Cu₂O₁₁Ta₄ in #15, compare: mixture by RPBE against the same mixture relaxed again => RPBE energy relative to the mixture of competing phases 37 meV atom⁻¹
Au₂InSc in #225, compare: mixture by RPBE against the same mixture relaxed again => RPBE energy relative to the mixture of competing phases 11 meV atom⁻¹
CaAuBi in F-43m, compare: mixture by RPBE against the same mixture relaxed again => RPBE energy relative to the mixture of competing phases -73 meV atom⁻¹
AlGeO₃ in #162, compare: mixture by RPBE against the same mixture relaxed again => RPBE energy relative to the mixture of competing phases -23 meV atom⁻¹
Y2Ge in P-62m, compare: mixture by RPBE against the same mixture relaxed again => RPBE energy relative to the mixture of competing phases 75 meV atom⁻¹
Ce4Ni3Pt in Pmm2, compare: mixture by RPBE against the same mixture relaxed again => RPBE energy relative to the mixture of competing phases 41 meV atom⁻¹
LiMgPdSb in F-43m, compare: mixture by RPBE against the same mixture relaxed again => RPBE energy relative to the mixture of competing phases 74 meV atom⁻¹
Ag₂SnSr₂ in #15, compare: mixture by RPBE against the same mixture relaxed again => RPBE energy relative to the mixture of competing phases 9 meV atom⁻¹
YAM (Y₄Al₂O₉) in #14, compare: mixture by RPBE against the same mixture relaxed again => RPBE energy relative to the mixture of competing phases -27 meV atom⁻¹
Ag₃AuGa in #62, compare: mixture by RPBE against the same mixture relaxed again => RPBE energy relative to the mixture of competing phases 38 meV atom⁻¹
N₈Sc₃Zr₅ in #166, compare: mixture by RPBE against the same mixture relaxed again => RPBE energy relative to the mixture of competing phases 4 meV atom⁻¹